| formula | case | theory | remark | optical permittivity along a | optical permittivity along b | optical permittivity along c |
|---|---|---|---|---|---|---|
| rutile TiO2 supercell (12 formula units) containing 1 oxygen vacancy and 1 Ba substituting for Ti | lowest-energy configuration found, relaxed to zero stress, space group P1, parent rutile axes with a ≤ b | PBEsol on r2SCAN+rVV10 geometries | this method missed its lab check; the rutile cell is probably only metastable; the rutile cell is partly reconstructed; the rutile cell can't hold a distortion that may lower it | 6.18 | 6.28 | 7.19 |
| rutile TiO2 supercell (8 formula units) containing 1 oxygen vacancy and 2 Al substituting for Ti | lowest-energy arrangement considered, +2% biaxial epitaxial strain, (100) film, SG P1, axes as in ideal rutile | PBEsol on r2SCAN+rVV10 geometries | this method missed its lab check | 5.46 | 5.68 | 6.50 |